Computed values

r2SCAN run on SmNiGe₃ [Cmmm] finished: mass per unit volume = 7.75 g cm⁻³, energy relative to competing phases = -4 meV/atom, N(EF) = 0.26 per eV per atom
r2SCAN run on Be₂BAsSeS [P3m1] finished: mass per unit volume = 3.94 g cm⁻³, energy relative to competing phases = 111 meV/atom, atomization energy per atom = 4.33 eV per atom
r2SCAN run on Zr₃N₂ [R-3c] finished: mass per unit volume = 6.93 g cm⁻³, energy relative to competing phases = 31 meV/atom, atomization energy per atom = 6.91 eV per atom, N(EF) = 0.38 per eV per atom
HSE06 run on LiNbO₃ [P2₁2₁2] finished: mass per unit volume = 4.56 g cm⁻³ [experimental value: LiNbO3 (point group 3m, R3c): density = 4.7 g/cm³ (single crystal)]
r2SCAN run on RaSn₂ [P-3m1] finished: mass per unit volume = 6.74 g cm⁻³, energy relative to competing phases = -57 meV/atom, atomization energy per atom = 3.28 eV per atom, N(EF) = 0.03 per eV per atom
r2SCAN run on Cu₁₄Zn₉Si₃ [R3m] finished: mass per unit volume = 8.07 g cm⁻³, energy relative to competing phases = 36 meV/atom, atomization energy per atom = 3.21 eV per atom, N(EF) = 0.14 per eV per atom
r²SCAN+U run on CrV(BO3)2 [R-3] finished: mass per unit volume = 4.14 g cm⁻³, energy relative to competing phases = -2 meV/atom
r²SCAN+rVV10 run on Na2BiAsS4 [P1] finished: mass per unit volume = 4.06 g cm⁻³, energy relative to competing phases = 35 meV/atom, atomization energy per atom = 3.29 eV per atom
r2SCAN run on BaPtO₃ [P6₃cm] finished: mass per unit volume = 8.15 g cm⁻³, energy relative to competing phases = -73 meV/atom, atomization energy per atom = 4.99 eV per atom
r2SCAN run on HfNb₃C₃N [P4mm] finished: mass per unit volume = 9.24 g cm⁻³, atomization energy per atom = 7.55 eV per atom, N(EF) = 0.354 per eV per atom
r²SCAN+rVV10 run on Mg3Cd5Se16 [P1] finished: mass per unit volume = 5.57 g cm⁻³, energy relative to competing phases = 12 meV/atom, atomization energy per atom = 2.97 eV per atom
r2SCAN run on tetragonal V₂O(PO₄) finished: mass per unit volume = 3.94 g cm⁻³, energy relative to competing phases = -2 meV/atom, atomization energy per atom = 5.91 eV per atom, N(EF) = 0.13 per eV per atom
r2SCAN run on Ag₂Ru₃Te₆S [Pm] finished: mass per unit volume = 8.20 g cm⁻³, energy relative to competing phases = 101 meV/atom, atomization energy per atom = 3.70 eV per atom, N(EF) = 0.09 per eV per atom
vdW-DF-cx run on ReSeS [C2/c] finished: mass per unit volume = 8.38 g cm⁻³, energy relative to competing phases = 30 meV/atom
r²SCAN+rVV10 run on W₄Al₃B₄ [P4₂/nmc] finished: mass per unit volume = 11.51 g cm⁻³, energy relative to competing phases = 22 meV/atom, atomization energy per atom = 6.68 eV per atom, N(EF) = 0.21 per eV per atom
r2SCAN run on RbTaN₂ [Pna2₁] finished: mass per unit volume = 6.17 g cm⁻³, energy relative to competing phases = -234 meV/atom, atomization energy per atom = 5.68 eV per atom